With r2SCAN (on a learned potential's structures, which DFT didn't relax again where its forces were small, with any size correction from that potential's own relaxations), we obtain for praseodymium titanium oxide (Pr2Ti3O9) (P-3c1) (ion: Pr, by: vacancy, directions: 1) a Pr vacancy migration barrier along the lowest-energy path of 4.75 eV.